Simulation summary

trigonal V6O (P-31m)
functional: PET-OMat-S (machine-learned potential)
elastic constant C44: 34.01 GPa
Poisson's ratio (Hill average): 0.291
longitudinal speed of sound in a polycrystal: 5.266 km/s
transverse speed of sound in a polycrystal: 2.858 km/s
elastic Debye temperature: 378.6 K

Ag2CuSbTe4 (I-42m)
functional: MACE-MPA-0 (machine-learned potential)
elastic constant C44: 11.89 GPa
Poisson's ratio (Hill average): 0.405
longitudinal speed of sound in a polycrystal: 2.839 km/s
transverse speed of sound in a polycrystal: 1.135 km/s
elastic Debye temperature: 120.3 K

Pt2Pb5 (R-3m), on the lattice of Pt2Sn5
functional: PET-OMAD-S (machine-learned potential)
elastic constant C44: 30.14 GPa
Poisson's ratio (Hill average): 0.433
longitudinal speed of sound in a polycrystal: 3.160 km/s
transverse speed of sound in a polycrystal: 1.083 km/s
elastic Debye temperature: 128.3 K

tetragonal AuLi8 (I4/mmm)
functional: PET-MAD-S 1.6 (machine-learned potential)
elastic constant C44: 17.63 GPa
Poisson's ratio (Hill average): 0.258
longitudinal speed of sound in a polycrystal: 3.818 km/s
transverse speed of sound in a polycrystal: 2.181 km/s
elastic Debye temperature: 275.4 K

tetragonal BaSrPb (P4/nmm), in the unit cell of BaCaPb
functional: N12
elastic constant C44: 6.88 GPa
Poisson's ratio (Hill average): 0.325
longitudinal speed of sound in a polycrystal: 2.646 km/s
transverse speed of sound in a polycrystal: 1.346 km/s
elastic Debye temperature: 131.8 K

hexagonal Y2TiAu6 (P6/mmm)
functional: MACE-MPA-0 (machine-learned potential)
elastic constant C44: 17.91 GPa
Poisson's ratio (Hill average): 0.398
longitudinal speed of sound in a polycrystal: 3.184 km/s
transverse speed of sound in a polycrystal: 1.312 km/s
elastic Debye temperature: 160.9 K

tetragonal Rb2CaBr4 (I4/mmm)
functional: PET-OMat-S (machine-learned potential)
elastic constant C44: 4.71 GPa
Poisson's ratio (Hill average): 0.297
longitudinal speed of sound in a polycrystal: 2.794 km/s
transverse speed of sound in a polycrystal: 1.501 km/s
elastic Debye temperature: 145.1 K

RbGaBiH (P3m1)
functional: SG4
elastic constant C44: 12.27 GPa
Poisson's ratio (Hill average): 0.258
longitudinal speed of sound in a polycrystal: 2.683 km/s
transverse speed of sound in a polycrystal: 1.532 km/s
elastic Debye temperature: 168.7 K